Simulation summary

| Crystal | Space group | System | Method | Remark | Result |
|---|---|---|---|---|---|
| Ba$_{3}$Fe$_{2}$O$_{5}$Te | P4/mmm, tetragonal | point defect P$_\text{O}$ (site 2 of 2), 1-in-15 replacement | r²SCAN | not the ground state | lattice constant c 12.29 Å; mean distance from the doped site to its 2 nearest neighbours 2.262 Å; change in volume per atom 4.240 % |
| Hg$_{3}$Se$_{2}$Te | Pmm2, orthorhombic | point defect Al$_\text{Hg}$ (site 4 of 4), 1-in-12 replacement | PBEsol | doubtful | substitution energy -0.87 eV |
| AgAuO3 | Cc | - | SevenNet-l3i5 (machine-learned potential) | - | bulk modulus 65 GPa |
| FeCo$_{2}$Pt | - | (100) surface slab, approximately 7 Å thick | v2-sregTM | - | density of states within about 0.2 eV of the Fermi level 0.854 states/eV per atom; spin polarisation near the Fermi level -57.22 %; largest spin moment on one atom 3.041 μB |
| Cs$_{5}$AgO$_{2}$Te | P4/mmm, tetragonal | - | PBEsol | - | mean electron effective mass 0.48 electron masses |
| Hf$_{3}$S$_{4}$Te$_{2}$ | P3m1, trigonal | point defect Ta$_\text{Hf}$ (site 2 of 3), 1-in-12 replacement | rVV10 | - | substitution energy 2.28 eV |
| Mg$_{2}$AuGaSe$_{4}$ | I-42m, tetragonal | - | MGGAC | - | theoretical widest gap near the Fermi level 2.052 eV; theoretical gap between filled and empty levels 2.052 eV |
| CdAs$_{2}$ | I4$_{1}$22, tetragonal | point defect Cl$_\text{As}$, 1-in-16 replacement | PBEsol | - | substitution energy 0.41 eV |
| CsKPdH$_{4}$ | I-4m2, tetragonal | - | r²SCAN | doubtful | hole mass (harmonic mean over directions) 8.147 m_e |
| KLi$_{2}$F$_{3}$ | I4/mmm, tetragonal | neutral point defect Va$_\text{F}$ (4-fold site), 54-atom supercell, elemental reference states | r²SCAN | - | formation energy 7.11 eV |
| arsenopyrite-type IrN$_{2}$ | - | point defect Lu$_\text{Ir}$, 1-in-12 replacement | r²SCAN | - | lattice constant a 4.876 Å; lattice constant b 4.938 Å; lattice constant c 4.902 Å; mean distance from the doped site to its 6 nearest neighbours 2.230 Å; change in volume per atom 2.434 % |
| Cu3Au-type VPt$_{3}$ | - | point defect Sn$_\text{Pt}$, 1-in-24 replacement | r2SCAN+D3(BJ)-ATM | doubtful: it includes the strain energy of another functional's geometry | substitution energy 0.12 eV |
| Yb4Rh7Ge6 | Im-3m | - | PBEsol | doubtful | density of states within about 0.4 eV of the Fermi level 3.194 states/eV per atom |
| NaAuO$_{2}$ | Cmcm, orthorhombic | (100) surface, 3.6 Å thick layer | r2SCAN+D4 | - | ionization potential 5.01 eV |
| MnIr$_{4}$Ga$_{3}$ | I4/mmm, tetragonal | neutral point defect Va$_\text{Mn}$, 32-site supercell | r²SCAN | - | mean outward shift of the defect site's first shell of neighbours -0.043 Å; largest shift of a host atom 0.097 Å |
| Cs2RhF4Cl2 | I4/mmm | - | HSE06 | - | lattice constant a 7.079 Å; lattice constant c 8.992 Å; density 3.800 g/cm³; mean distance to the nearest neighbour 2.331 Å; shortest distance between two atoms 1.898 Å |
| AgCuGa$_{2}$Te$_{3}$Se | P1, triclinic | - | HSE06 | - | formation energy -0.45 eV per atom |
| LaY$_{2}$ScO$_{6}$ | Cm, monoclinic | (010) surface, 7.4 Å thick layer | vdW-DF-C09 | - | theoretical band gap 3.38 eV |
| LaY$_{3}$Ni$_{14}$ | R3m, rhombohedral | - | MACE-MPA-0 (machine-learned potential) | - | bulk modulus 127 GPa |
| Sc2ZnN | Cmcm | (001) surface, 8.8 Å film | HISS | - | work function 3.45 eV |
| BaSr2Zn | C2/m | - | r²SCAN | - | lattice constant a 8.157 Å; lattice constant b 8.162 Å; lattice constant c 11.38 Å |
| Sc$_{4}$SbTe$_{2}$S$_{2}$ | C2/m, monoclinic | - | r²SCAN | - | mean distance from Te to its 4 nearest neighbours 2.904 Å; mean distance from S to its 4 nearest neighbours 2.652 Å |
| Mg$_{4}$PtCu | I422, tetragonal | (100) surface, 6.4 Å thick layer | r2SCAN+D3(BJ)-ATM | - | surface energy 1.37 J/m² |
| YSc$_{4}$In$_{3}$N$_{8}$ | C2/m, monoclinic | neutral point defect Va$_\text{N}$ (next to 2 In and 4 Sc), 32-atom supercell, elemental reference states | LDA | doubtful: it includes the strain energy of another functional's geometry | formation energy 2.91 eV |